GGA-PBEsol run on trigonal Cd3Hg3S2Se4 (space group P3m1) finished: modulus of rigidity (Hill average) = 14.51 GPa, isotropic Young's modulus in the Voigt–Reuss–Hill (VRH) scheme = 39.96 GPa, C11 = 74.21 GPa, C12 = 47.07 GPa, C13 = 39.38 GPa
MACE-MPA-0 (machine-learned potential) run on orthorhombic W3GeSi5 (space group Fmm2) finished: modulus of rigidity (Hill average) = 188.5 GPa, isotropic Young's modulus in the Voigt–Reuss–Hill (VRH) scheme = 464.2 GPa, Poisson's ratio from the Hill-averaged bulk and shear moduli = 0.231, polycrystalline longitudinal elastic wave velocity v_l = 7.255 km s⁻¹, v_t (polycrystal) = 4.290 km s⁻¹, Θ_D (elastic) = 590.3 K
SevenNet-0 (machine-learned potential) run on monoclinic MgGe2O5 (space group Pc) finished: modulus of rigidity (Hill average) = 41.24 GPa, isotropic Young's modulus in the Voigt–Reuss–Hill (VRH) scheme = 105.2 GPa, Poisson's ratio from the Hill-averaged bulk and shear moduli = 0.276
SevenNet-0 (machine-learned potential) run on orthorhombic HfScB4 (space group Immm) finished: modulus of rigidity (Hill average) = 91.02 GPa, isotropic Young's modulus in the Voigt–Reuss–Hill (VRH) scheme = 236.0 GPa, highest Γ-point phonon frequency of the simulation cell = 652.4 cm-1, formation energy referenced to the P6/mmm phases of HfB2 and ScB2 = -8.400 meV atom⁻¹, Poisson's ratio from the Hill-averaged bulk and shear moduli = 0.296, polycrystalline longitudinal elastic wave velocity v_l = 6.525 km s⁻¹
PET-OMAD-S (machine-learned potential) run on rhombohedral Ga2Al3P4As (space group R3m) finished: modulus of rigidity (Hill average) = 42.06 GPa, isotropic Young's modulus in the Voigt–Reuss–Hill (VRH) scheme = 106.9 GPa, Poisson's ratio from the Hill-averaged bulk and shear moduli = 0.271, hardness (Vickers, empirical estimate) = 6.351 GPa, polycrystalline longitudinal elastic wave velocity v_l = 6.329 km s⁻¹, v_t (polycrystal) = 3.546 km s⁻¹
MACE-MPA-0 (machine-learned potential) run on triclinic Be10ZnCdO12 (space group P1) finished: modulus of rigidity (Hill average) = 90.18 GPa, isotropic Young's modulus in the Voigt–Reuss–Hill (VRH) scheme = 230.3 GPa, highest Γ-point phonon frequency of the simulation cell = 949.2 cm-1, formation energy referenced to the Cm phases of Be5ZnO6 and Be5CdO6 = 6.332 meV atom⁻¹
MACE-MPA-0 (machine-learned potential) run on rhombohedral NaLiTaNbO6 (space group R3) finished: modulus of rigidity (Hill average) = 36.11 GPa, isotropic Young's modulus in the Voigt–Reuss–Hill (VRH) scheme = 93.26 GPa, C11 = 183.8 GPa, C12 = 85.50 GPa, C13 = 19.66 GPa, C33 = 105.0 GPa
GGA-PBEsol run on antiperovskite Ca3SnO (space group Pm-3m) (remark: doubtful) finished: modulus of rigidity (Hill average) = 48.32 GPa, isotropic Young's modulus in the Voigt–Reuss–Hill (VRH) scheme = 114.3 GPa, C11 = 114.8 GPa, C12 = 32.77 GPa, C44 = 53.92 GPa, Poisson's ratio from the Hill-averaged bulk and shear moduli = 0.183
SevenNet-l3i5 (machine-learned potential) run on trigonal SrZnAlSi2 (space group P3m1) finished: modulus of rigidity (Hill average) = 20.48 GPa, isotropic Young's modulus in the Voigt–Reuss–Hill (VRH) scheme = 54.55 GPa, C11 = 95.69 GPa, C12 = 37.11 GPa, C13 = 34.36 GPa, C33 = 85.09 GPa
PET-OMat-S (machine-learned potential) run on trigonal TiTa7Al2C6 (space group P3m1) finished: modulus of rigidity (Hill average) = 147.5 GPa, isotropic Young's modulus in the Voigt–Reuss–Hill (VRH) scheme = 362.0 GPa, C11 = 414.6 GPa, C12 = 124.1 GPa, C13 = 134.8 GPa, C33 = 373.9 GPa
GGA-PBEsol run on NaLi3I4 (space group Pm-3m) finished: modulus of rigidity (Hill average) = 12.81 GPa, isotropic Young's modulus in the Voigt–Reuss–Hill (VRH) scheme = 31.91 GPa, highest Γ-point phonon frequency of the simulation cell = 181.7 cm-1, formation energy referenced to the Fm-3m phases of NaI and LiI = 21.46 meV atom⁻¹, Poisson's ratio from the Hill-averaged bulk and shear moduli = 0.245, polycrystalline longitudinal elastic wave velocity v_l = 3.032 km s⁻¹
PET-OMat-S (machine-learned potential) run on Mo4FeCoB4 (space group P4/m) finished: modulus of rigidity (Hill average) = 138.6 GPa, isotropic Young's modulus in the Voigt–Reuss–Hill (VRH) scheme = 356.2 GPa, C11 = 411.2 GPa, C12 = 156.3 GPa, C13 = 244.7 GPa, C33 = 383.6 GPa
MACE-MPA-0 (machine-learned potential) run on MnCoB4 (space group Pmm2) (remark: doubtful: it relaxed to a cell whose proportions differ from the given one's by over 8%) finished: modulus of rigidity (Hill average) = 151.1 GPa, isotropic Young's modulus in the Voigt–Reuss–Hill (VRH) scheme = 370.7 GPa, Poisson's ratio from the Hill-averaged bulk and shear moduli = 0.227, polycrystalline longitudinal elastic wave velocity v_l = 8.626 km s⁻¹, v_t (polycrystal) = 5.128 km s⁻¹, Θ_D (elastic) = 861.0 K
MACE-MPA-0+D3(BJ) (machine-learned potential) run on monoclinic Al3AsP2O12 (space group C2) finished: modulus of rigidity (Hill average) = 30.25 GPa, isotropic Young's modulus in the Voigt–Reuss–Hill (VRH) scheme = 68.89 GPa, highest Γ-point phonon frequency of the simulation cell = 1177 cm-1, formation energy referenced to the P3121 phases of AlAsO4 and AlPO4 = 0.312 meV atom⁻¹, Poisson's ratio from the Hill-averaged bulk and shear moduli = 0.139, polycrystalline longitudinal elastic wave velocity v_l = 5.035 km s⁻¹
MACE-MPA-0 (machine-learned potential) run on monoclinic Be2ZnCdO4 (space group Pm) finished: modulus of rigidity (Hill average) = 62.32 GPa, isotropic Young's modulus in the Voigt–Reuss–Hill (VRH) scheme = 163.0 GPa, highest Γ-point phonon frequency of the simulation cell = 823.9 cm-1, formation energy referenced to the Pmn21 phases of BeZnO2 and BeCdO2 = 39.84 meV atom⁻¹
SevenNet-0 (machine-learned potential) run on cubic Ni8Mg3MnSn4 (space group Pm-3m) finished: modulus of rigidity (Hill average) = 19.39 GPa, isotropic Young's modulus in the Voigt–Reuss–Hill (VRH) scheme = 55.39 GPa, highest Γ-point phonon frequency of the simulation cell = 262.1 cm-1, formation energy referenced to the Fm-3m phases of Ni2MnSn and Ni2MgSn = -0.569 meV atom⁻¹, Poisson's ratio from the Hill-averaged bulk and shear moduli = 0.428